Calculated properties

| Crystal | Symmetry | Theory | Electron effective mass [m_e] |
|---|---|---|---|
| InV9S12 | R-3 | r²SCAN | 6.30 |